DFT results

According to DFT (PBEsol), a neutral Y vacancy in rock-salt YSb (Fm-3m) (32-atom cell) has a mean outward displacement of first-shell atoms from the defect site of -0.043 Å and a maximum host-atom displacement of 0.043 Å.

According to DFT (PBE), a neutral N vacancy (next to 1 Ge and 3 Si) in GeSi5N8 (R-3m) (28-atom cell) has a mean outward displacement of first-shell atoms from the defect site of -0.014 Å and a maximum host-atom displacement of 0.228 Å.

At the DFT (r2SCAN) level, a neutral Si vacancy (site 1 of 9) in Si3C (P3m1) (36-atom cell) shows a mean outward displacement of first-shell atoms from the defect site of -0.456 Å and a maximum host-atom displacement of 0.469 Å.

According to DFT (r2SCAN), a neutral vacant P site (Va_P) (site 6 of 6) in monoclinic ordered Ta0.5Nb0.5P (No. 8) (36-atom supercell) has a mean outward displacement of first-shell atoms from the defect site of 0.016 Å and a maximum host-atom displacement of 0.053 Å.

According to PBE+D3(BJ), a neutral S-on-Se antisite in ZrTiS2Se2 (P-3m1) (24-atom cell) has a mean outward displacement of first-shell atoms from the defect site of -0.039 Å and a maximum host-atom displacement of 0.040 Å.

According to DFT (PBEsol), a neutral vacant Zn site (Va_Zn) (12-fold site) in cubic NaZn13 (No. 226) (28-atom supercell) has a mean outward displacement of first-shell atoms from the defect site of -0.085 Å and a maximum host-atom displacement of 0.093 Å.

At the DFT (r2SCAN) level, a neutral vacant W site (Va_W) (site 2 of 2) in trigonal NbW2Mo2C5 (No. 156) (40-atom supercell) shows a mean outward displacement of first-shell atoms from the defect site of 0.106 Å and a maximum host-atom displacement of 0.136 Å.

According to DFT (r2SCAN), a neutral Cu vacancy in Ba2CuHgS4 (P4/mmm) (32-atom cell) has a mean outward displacement of first-shell atoms from the defect site of 0.088 Å and a maximum host-atom displacement of 0.088 Å.

According to DFT (PBE), a neutral vacant Ti site (Va_Ti) in rhombohedral MnTiO3 (No. 161) (40-atom supercell) has a mean outward displacement of first-shell atoms from the defect site of 0.330 Å and a maximum host-atom displacement of 0.398 Å.

At the DFT (PBE) level, a neutral vacant Pd site (Va_Pd) (site 1 of 2) in orthorhombic Pd2Zn (No. 62) (24-atom supercell) shows a mean outward displacement of first-shell atoms from the defect site of -0.044 Å and a maximum host-atom displacement of 0.185 Å.

According to DFT (r2SCAN), a neutral vacant Ni site (Va_Ni) in MgCu2-type ScNi2 (24-atom supercell) has a mean outward displacement of first-shell atoms from the defect site of -0.020 Å and a maximum host-atom displacement of 0.022 Å.

At the DFT (PBEsol) level, a neutral vacant Al site (Va_Al) (next to 6 Al and 6 Cu) in η2-AlCu (No. 12) (30-atom supercell) shows a mean outward displacement of first-shell atoms from the defect site of -0.057 Å and a maximum host-atom displacement of 0.150 Å.

At the DFT (PBE) level, a neutral vacant Bi site (Va_Bi) in tetragonal CuBiOTe (No. 129) (32-atom supercell) shows a mean outward displacement of first-shell atoms from the defect site of 0.205 Å and a maximum host-atom displacement of 0.206 Å.

According to DFT (r2SCAN), a neutral vacant Nb site (Va_Nb) in tetragonal HfZrNbN3 (No. 107) (30-atom supercell) has a mean outward displacement of first-shell atoms from the defect site of 0.057 Å and a maximum host-atom displacement of 0.110 Å.

According to DFT (PBE), a neutral Al-on-In antisite (site 3 of 3) in In5AlP6 (P-4m2) (24-atom cell) has a mean outward displacement of first-shell atoms from the defect site of -0.153 Å and a maximum host-atom displacement of 0.155 Å.

According to DFT (PBE), a neutral P-on-Ga antisite (next to 1 P and 3 Sb) in Ga2PSb (R3m) (28-atom cell) has a mean outward displacement of first-shell atoms from the defect site of 0.014 Å and a maximum host-atom displacement of 0.226 Å.

At the DFT (PBE) level, a neutral vacant O site (Va_O) (3-fold site) in tetragonal ordered Hf0.25Zr0.5Ti0.25O2 (No. 82) (24-atom supercell) shows a mean outward displacement of first-shell atoms from the defect site of -0.028 Å and a maximum host-atom displacement of 0.245 Å.

According to DFT (PBEsol), a neutral Mg-on-Sn antisite in ilmenite-type MgSnO3 (R-3) (40-atom cell) has a mean outward displacement of first-shell atoms from the defect site of 0.012 Å and a maximum host-atom displacement of 0.082 Å.

According to DFT (PBEsol), a neutral Ge vacancy (site 2 of 4) in Ge4Si (C2/m) (30-atom cell) has a mean outward displacement of first-shell atoms from the defect site of -0.582 Å and a maximum host-atom displacement of 2.022 Å.

At the DFT (PBEsol) level, a neutral vacant Te site (Va_Te) in tetragonal LaSbTe (No. 129) (24-atom supercell) shows a mean outward displacement of first-shell atoms from the defect site of 0.109 Å and a maximum host-atom displacement of 0.140 Å.

According to PBE+D3(BJ), a neutral vacant Mo site (Va_Mo) (site 2 of 3) in monoclinic MoSSe (No. 8) (27-atom supercell) has a mean outward displacement of first-shell atoms from the defect site of -0.022 Å and a maximum host-atom displacement of 0.241 Å.

At the DFT (PBEsol) level, neutral P on the In site (P_In) (next to 1 As, 2 P and 1 Sb) in orthorhombic ordered InP0.5As0.25Sb0.25 (No. 25) (32-atom supercell) shows a mean outward displacement of first-shell atoms from the defect site of -0.129 Å and a maximum host-atom displacement of 0.209 Å.

At the DFT (PBE) level, a neutral vacant Ru site (Va_Ru) (14-fold site) in monoclinic Ru3Rh2NiAl6 (No. 12) (24-atom supercell) shows a mean outward displacement of first-shell atoms from the defect site of -0.017 Å and a maximum host-atom displacement of 0.059 Å.

At the DFT (PBEsol) level, a neutral vacant O site (Va_O) (site 1 of 4) in monoclinic ordered Hf0.5Ti0.5O2 (No. 4) (24-atom supercell) shows a mean outward displacement of first-shell atoms from the defect site of 0.029 Å and a maximum host-atom displacement of 0.140 Å.

At the DFT (r2SCAN) level, a neutral vacant N site (Va_N) (next to 3 Mo and 3 W) in hexagonal W2MoN3 (No. 187) (24-atom supercell) shows a mean outward displacement of first-shell atoms from the defect site of -0.033 Å and a maximum host-atom displacement of 0.111 Å.

At the DFT (PBEsol) level, a neutral vacant O site (Va_O) (next to 1 Ir and 2 Ti) in orthorhombic TiIrO4 (No. 65) (24-atom supercell) shows a mean outward displacement of first-shell atoms from the defect site of -0.041 Å and a maximum host-atom displacement of 0.512 Å.

At the DFT (r2SCAN) level, a neutral vacant O site (Va_O) (5-fold site) in monoclinic NaMgBO3 (No. 15) (36-atom supercell) shows a mean outward displacement of first-shell atoms from the defect site of -0.179 Å and a maximum host-atom displacement of 0.179 Å.

At the DFT (PBE) level, a neutral vacant O site (Va_O) (site 6 of 8) in monoclinic Hf2TiVO8 (No. 6) (24-atom supercell) shows a mean outward displacement of first-shell atoms from the defect site of -0.130 Å and a maximum host-atom displacement of 0.358 Å.

According to DFT (PBE), a neutral vacant As site (Va_As) (site 1 of 5) in trigonal Ga4Al2As5Sb (No. 156) (36-atom supercell) has a mean outward displacement of first-shell atoms from the defect site of -0.275 Å and a maximum host-atom displacement of 0.365 Å.

At the DFT (r2SCAN) level, a neutral vacant Al site (Va_Al) (site 2 of 2) in D022 TiAl3 (No. 139) (36-atom supercell) shows a mean outward displacement of first-shell atoms from the defect site of -0.021 Å and a maximum host-atom displacement of 0.035 Å.

At the DFT (r2SCAN) level, a neutral vacant Ti site (Va_Ti) (site 2 of 2) in orthorhombic NbTi3O8 (No. 65) (24-atom supercell) shows a mean outward displacement of first-shell atoms from the defect site of 0.136 Å and a maximum host-atom displacement of 0.186 Å.

According to DFT (PBE), a neutral vacancy (Va_Re) (site 2 of 2) in hexagonal Re (No. 194) (36-atom supercell) has a mean outward displacement of first-shell atoms from the defect site of -0.016 Å and a maximum host-atom displacement of 0.042 Å.